Simulation summary

Crystal  Space group  Case  Method  V/N [Å3/atom]
CaTi4Sn3O12  I4mm  -  DFT-r2SCAN  13.1
Hf2Ta5W2N10  Pmm2  -  DFT-r2SCAN  12.0
ordered Zr<sub>0.5</sub>Ti<sub>0.5</sub>Ni<sub>3</sub>  P6<sub>3</sub>/mmc  -  DFT-r2SCAN  12.1
PaSc<sub>5</sub>C<sub>5</sub>  Cm  -  DFT-r2SCAN  15.1
silicon dicarbide (SiC<sub>2</sub>)  Pna2<sub>1</sub>  -  DFT-r2SCAN  9.2
Ba<sub>3</sub>Pb<sub>2</sub>O<sub>3</sub>  P4/nmm  -  r2SCAN+rVV10  23.4
CaCoO(AsO<sub>4</sub>)  C2/c  NM calculation  DFT-r2SCAN  11.2
TiTa4C5  R-3m  -  DFT-r2SCAN  10.9
Sr<sub>12</sub>Be<sub>17</sub>O<sub>29</sub>  F-43m  -  DFT-r2SCAN  13.3
Li<sub>5</sub>Ga<sub>2</sub>SbSe<sub>8</sub>  P-42m  -  r2SCAN+rVV10  23.5
Zn<sub>15</sub>PtSn<sub>8</sub>O<sub>32</sub>  C2/m  NM calculation  r2SCANh  11.6
ordered Mg<sub>0.5</sub>Zn<sub>0.5</sub>BeTe<sub>2</sub>  Pc  -  DFT-r2SCAN  26.6
Ba<sub>3</sub>Ga<sub>2</sub>C<sub>12</sub>  P-6m2  -  r2SCAN+rVV10  14.7
Sc3Co  Pnma  -  DFT-r2SCAN  20.2
CrMnFeAl3Si3  C2/m  -  DFT-r2SCAN  12.0
CaSnI4  P2/m  -  DFT-r2SCAN  43.2